Simulation summary

CpH adsorbed on Ru/Si-terminated CsCl-type RuSi(110); detailed balance with unit sticking on r2SCAN+rVV10//rev-vdW-DF2 (remark: the same calculation in rev-vdW-DF2 missed its lab check on binding energies); log10(kd/s⁻¹) for desorption at 200 °C 2.7; log10(kd/s⁻¹) for desorption at 300 °C 5.4; log10(kd/s⁻¹) for desorption at 400 °C 7.2
cyclo-CH(CH3)CH2CH2CH2CH2CH2 adsorption structure on Mo(110); detailed balance with unit sticking on rev-vdW-DF2 (remark: this method missed its lab check on binding energies); log10(kd/s⁻¹) for desorption at 200 °C 8.3; log10(kd/s⁻¹) for desorption at 300 °C 9.7; log10(kd/s⁻¹) for desorption at 400 °C 10.6
AlH2Cp adsorbed on Al/Ir-terminated IrAl(110); detailed balance with unit sticking on RPBE//rev-vdW-DF2 (remark: the same calculation in rev-vdW-DF2 missed its lab check on binding energies; a bond is so stretched that an adsorbate may be little more than its pieces); log10(kd/s⁻¹) for desorption at 200 °C -7.2; log10(kd/s⁻¹) for desorption at 300 °C -2.5; log10(kd/s⁻¹) for desorption at 400 °C 0.7
Mo(PF3)6 adsorbed on Si-terminated hexagonal MoSi2(10-11); detailed balance with unit sticking on optB88-vdW//rev-vdW-DF2 (remark: the same calculation in rev-vdW-DF2 missed its lab check on binding energies); log10(kd/s⁻¹) for desorption at 200 °C 11.4; log10(kd/s⁻¹) for desorption at 300 °C 12.5; log10(kd/s⁻¹) for desorption at 400 °C 13.3
adsorbed AlH3 on Ru(0001); detailed balance with unit sticking on optB88-vdW//rev-vdW-DF2 (remark: the same calculation in rev-vdW-DF2 missed its lab check on binding energies); log10(kd/s⁻¹) for desorption at 200 °C -20.5; log10(kd/s⁻¹) for desorption at 300 °C -14.2; log10(kd/s⁻¹) for desorption at 400 °C -9.7
adsorbed acacH on Ir(211), Hacac: acetylacetone (enol); detailed balance with unit sticking on RPBE//rev-vdW-DF2 (remark: the same calculation in rev-vdW-DF2 missed its lab check on binding energies); log10(kd/s⁻¹) for desorption at 200 °C 11.1; log10(kd/s⁻¹) for desorption at 300 °C 12.4; log10(kd/s⁻¹) for desorption at 400 °C 13.3
AlCl3 adsorbed on the (100) facet of RuAl with Al as the terminating layer; detailed balance with unit sticking on optB88-vdW//rev-vdW-DF2 (remark: the same calculation in rev-vdW-DF2 missed its lab check on binding energies); log10(kd/s⁻¹) for desorption at 200 °C -9.6; log10(kd/s⁻¹) for desorption at 300 °C -5.0; log10(kd/s⁻¹) for desorption at 400 °C -1.8
adsorbed HCHO on Rh(111); detailed balance with unit sticking on rev-vdW-DF2 (remark: this method missed its lab check on binding energies); log10(kd/s⁻¹) for desorption at 200 °C 6.0; log10(kd/s⁻¹) for desorption at 300 °C 7.9; log10(kd/s⁻¹) for desorption at 400 °C 9.3
CH3CCH adsorbed on Co/Si-terminated CoSi2(110); detailed balance with unit sticking on rev-vdW-DF2 (remark: this method missed its lab check on binding energies); log10(kd/s⁻¹) for desorption at 200 °C -8.2; log10(kd/s⁻¹) for desorption at 300 °C -3.6; log10(kd/s⁻¹) for desorption at 400 °C -0.5
cyclo[CH2CH2CH2CH2CH2CH2] adsorbed on Ni(111); detailed balance with unit sticking on optB88-vdW//rev-vdW-DF2 (remark: the same calculation in rev-vdW-DF2 missed its lab check on binding energies); log10(kd/s⁻¹) for desorption at 200 °C 7.7; log10(kd/s⁻¹) for desorption at 300 °C 9.0; log10(kd/s⁻¹) for desorption at 400 °C 9.9
CH3CH2CH2CH3 adsorbed on Si-terminated C49-TiSi2(021) (axes a < c < b); detailed balance with unit sticking on rev-vdW-DF2 (remark: this method missed its lab check on binding energies); log10(kd/s⁻¹) for desorption at 200 °C 12.1; log10(kd/s⁻¹) for desorption at 300 °C 12.6; log10(kd/s⁻¹) for desorption at 400 °C 12.9
SiCl(CH3)3 adsorbed on Cu(111); detailed balance with unit sticking on r2SCAN+rVV10//rev-vdW-DF2 (remark: the same calculation in rev-vdW-DF2 missed its lab check on binding energies); log10(kd/s⁻¹) for desorption at 200 °C 9.9; log10(kd/s⁻¹) for desorption at 300 °C 10.8; log10(kd/s⁻¹) for desorption at 400 °C 11.5
adsorbed BHCl2 on W(110); detailed balance with unit sticking on RPBE//rev-vdW-DF2 (remark: the same calculation in rev-vdW-DF2 missed its lab check on binding energies); log10(kd/s⁻¹) for desorption at 200 °C 1.9; log10(kd/s⁻¹) for desorption at 300 °C 4.6; log10(kd/s⁻¹) for desorption at 400 °C 6.4
CH2CCHCCH adsorbed on Al/Rh-terminated RhAl(110); detailed balance with unit sticking on rev-vdW-DF2 (remark: this method missed its lab check on binding energies); log10(kd/s⁻¹) for desorption at 200 °C -14.7; log10(kd/s⁻¹) for desorption at 300 °C -8.6; log10(kd/s⁻¹) for desorption at 400 °C -4.4
SiO adsorbed on Al/Ni-terminated NiAl(110); detailed balance with unit sticking on optB88-vdW//rev-vdW-DF2 (remark: the same calculation in rev-vdW-DF2 missed its lab check on binding energies); log10(kd/s⁻¹) for desorption at 200 °C -6.4; log10(kd/s⁻¹) for desorption at 300 °C -2.5; log10(kd/s⁻¹) for desorption at 400 °C 0.3
HMe-amd adsorbed on Co(0001), HMe-amd: N,N'-dimethylacetamidine; detailed balance with unit sticking on r2SCAN+rVV10//rev-vdW-DF2 (remark: the same calculation in rev-vdW-DF2 missed its lab check on binding energies); log10(kd/s⁻¹) for desorption at 200 °C 1.3; log10(kd/s⁻¹) for desorption at 300 °C 4.4; log10(kd/s⁻¹) for desorption at 400 °C 6.6
Al(CH3CH(CH2)CH3)Br2 adsorbed on Al-terminated γ-TiAl(110); detailed balance with unit sticking on rev-vdW-DF2 (remark: this method missed its lab check on binding energies); log10(kd/s⁻¹) for desorption at 200 °C -2.2; log10(kd/s⁻¹) for desorption at 300 °C 1.3; log10(kd/s⁻¹) for desorption at 400 °C 3.7
Al(N(CH3)2)2(iPr-amd) adsorbed on Al/Co-terminated CoAl(110), iPr-amd: N,N'-diisopropylacetamidinate; detailed balance with unit sticking on optB88-vdW//rev-vdW-DF2 (remark: the same calculation in rev-vdW-DF2 missed its lab check on binding energies); log10(kd/s⁻¹) for desorption at 200 °C 0.5; log10(kd/s⁻¹) for desorption at 300 °C 4.3; log10(kd/s⁻¹) for desorption at 400 °C 6.9